First-principles data

Crystal  Space group  Case  Theory  Result
tetragonal barium vanadium oxide (Ba2V5O9)  P4/mmm, No. 123  neutral antisite barium on the vanadium sublattice (Ba_V) (6-fold site), supercell size: 32 atoms, reference: pure elements  r2SCAN+rVV10  defect formation enthalpy ΔHf 7.17 eV
monoclinic Ta2Nb2RuCo7 intermetallic  C2/m, No. 12  zinc substitutional on cobalt (Zn_Co) (site 3 of 4), 1-in-21 replacement  DFT-PBEsol  a-axis lattice constant 8.286 angstrom; b-axis length 4.740 angstrom; lattice constant c 8.220 angstrom; mean distance between the dopant and its 6 nearest neighbours 2.401 angstrom; relative change in volume per atom 0.678 %